| Crystal | Space group | Theory | Net magnetic moment [μB/atom] |
|---|---|---|---|
| orthorhombic AuPO₃ | Pmma | r²SCAN+rVV10 | 0.00 |